formula  space group  system  expt.  theory  result
ilmenite FeO3Ti  -  -  a = 5.08, c = 14.08 Å (ilmenite), density 4.72 g/cm³ (ilmenite, from specific gravity)  GGA-PBE  unit-cell edge length a 5.084 angstrom; c lattice constant 14.09 angstrom; crystallographic density D_x 4.791 g/cm^3; average nearest-neighbor distance ⟨d_NN⟩ 1.935 angstrom
rhombohedral N2ScY  R-3m  -  -  GGA-PBEsol  unit-cell edge length a 3.301 angstrom; c lattice constant 16.16 angstrom; crystallographic density D_x 5.289 g/cm^3; average nearest-neighbor distance ⟨d_NN⟩ 2.311 angstrom
Hf3Zr2O10  R-3m  +4.5% biaxial strain in the (10-10) plane  -  GGA-PBEsol  unit-cell edge length a 3.487 angstrom; c lattice constant 45.61 angstrom; crystallographic density D_x 8.741 g/cm^3; average nearest-neighbor distance ⟨d_NN⟩ 2.124 angstrom; minimum distance from O to its nearest neighbors 2.117 angstrom; longest O bond length in the first coordination shell 2.288 angstrom
orthorhombic NbS3TeW  Pmm2  -  -  PBE+D3(BJ)  unit-cell edge length a 3.296 angstrom; b lattice parameter 12.59 angstrom; c lattice constant 5.669 angstrom; crystallographic density D_x 7.066 g/cm^3; average nearest-neighbor distance ⟨d_NN⟩ 2.476 angstrom; minimum distance from Te to its nearest neighbors 2.722 angstrom
MgNiZn  Imma  at 3 GPa  -  GGA-PBEsol  unit-cell edge length a 4.867 angstrom; b lattice parameter 5.021 angstrom; c lattice constant 6.717 angstrom; crystallographic density D_x 6.004 g/cm^3; average nearest-neighbor distance ⟨d_NN⟩ 2.537 angstrom
trigonal Mo2N3Zr  P-3m1  -  -  GGA-PBE  unit-cell edge length a 2.998 angstrom; c lattice constant 16.58 angstrom; crystallographic density D_x 8.369 g/cm^3; average nearest-neighbor distance ⟨d_NN⟩ 2.177 angstrom
orthorhombic CaCr4O8Sr  Immm  -  -  PBE+U  unit-cell edge length a 3.896 angstrom; b lattice parameter 8.167 angstrom; c lattice constant 11.92 angstrom
Fe3Co2Pd2  R3m  -2.4% uniaxial strain along [0001]  -  DFT-LDA  unit-cell edge length a 2.599 angstrom; c lattice constant 41.83 angstrom; crystallographic density D_x 10.15 g/cm^3; average nearest-neighbor distance ⟨d_NN⟩ 2.433 angstrom; minimum distance from Fe to its nearest neighbors 2.346 angstrom; longest Fe bond length in the first coordination shell 2.599 angstrom
trigonal CuNi2Sn  P3m1  -  -  GGA-PBE  unit-cell edge length a 4.240 angstrom; c lattice constant 10.40 angstrom; crystallographic density D_x 9.220 g/cm^3; average nearest-neighbor distance ⟨d_NN⟩ 2.566 angstrom; minimum distance from Sn to its nearest neighbors 2.549 angstrom; longest Sn bond length in the first coordination shell 3.077 angstrom
trigonal AlMn8Nb3  P3m1  biaxially strained by -2% in the (0001) plane  -  GGA-PBE  unit-cell edge length a 4.669 angstrom; c lattice constant 8.015 angstrom; crystallographic density D_x 8.177 g/cm^3; average nearest-neighbor distance ⟨d_NN⟩ 2.444 angstrom; minimum distance from Al to its nearest neighbors 2.740 angstrom; longest Al bond length in the first coordination shell 2.878 angstrom
tetragonal Ba2HfSe6Sn  P4/mmm  external pressure of 2.5 GPa  -  GGA-PBEsol  unit-cell edge length a 7.305 angstrom; c lattice constant 5.144 angstrom; crystallographic density D_x 6.326 g/cm^3; average nearest-neighbor distance ⟨d_NN⟩ 2.778 angstrom; average distance from the Ba site to its 12 nearest neighbors 3.647 angstrom
triclinic NbO6SbTi  P-1  biaxially strained by -0.5% in the (001) plane  -  r²SCAN  unit-cell edge length a 4.824 angstrom; b lattice parameter 5.484 angstrom; c lattice constant 8.662 angstrom; crystallographic density D_x 5.413 g/cm^3; average nearest-neighbor distance ⟨d_NN⟩ 1.903 angstrom; minimum distance from Ti to its nearest neighbors 1.794 angstrom
GeBi3SbS7  P3m1  -2% biaxial strain in the (0001) plane  -  rev-vdW-DF2  unit-cell edge length a 3.894 angstrom; c lattice constant 22.07 angstrom; crystallographic density D_x 5.991 g/cm^3; average nearest-neighbor distance ⟨d_NN⟩ 2.730 angstrom; minimum distance from Sb to its nearest neighbors 2.671 angstrom; longest Sb bond length in the first coordination shell 2.901 angstrom
cubic magnesium stannide  -  external pressure of 4.5 GPa  Mg2Sn (Fm-3m) at ambient pressure: density 3.53 g/cm³ (298 K); Mg2Sn (β, fcc, Fm-3m) at ambient pressure: a = 6.8 Å  r²SCAN  unit-cell edge length a 6.570 angstrom; crystallographic density D_x 3.920 g/cm^3; average nearest-neighbor distance ⟨d_NN⟩ 2.845 angstrom; minimum distance from Mg to its nearest neighbors 2.845 angstrom; longest Mg bond length in the first coordination shell 2.845 angstrom; (V − V_0)/V_0 -7.827 %
monoclinic CoGe4Ni3  Pm  -2% [001] uniaxial strain  -  GGA-PBEsol  unit-cell edge length a 5.309 angstrom; b lattice parameter 3.429 angstrom; c lattice constant 5.685 angstrom; crystallographic density D_x 8.432 g/cm^3; average nearest-neighbor distance ⟨d_NN⟩ 2.315 angstrom; minimum distance from Ni to its nearest neighbors 2.305 angstrom
tetragonal ordered InP0.5As0.5  P-4m2  biaxially strained by +2.25% in the (001) plane  -  GGA-PBEsol  unit-cell edge length a 4.318 angstrom; c lattice constant 5.818 angstrom; crystallographic density D_x 5.135 g/cm^3; average nearest-neighbor distance ⟨d_NN⟩ 2.590 angstrom; minimum distance from P to its nearest neighbors 2.576 angstrom; longest P bond length in the first coordination shell 2.576 angstrom